Calculated properties

At the GGA-PBEsol level, a Ti-on-Zr substitution (Ti_Zr) in zirconium monotelluride (ZrTe) (space group P-6m2, #187) (5.56% Ti doping) shows an average DOS within approximately ±0.4 eV of the Fermi level of 0.310 states/eV per atom.
According to GGA-PBE, Co substituting for Fe in zinc-blende FeN (space group F-43m) (1 in 16) (remark: doubtful) has an average DOS within approximately ±0.4 eV of the Fermi level of 0.619 states/eV per atom.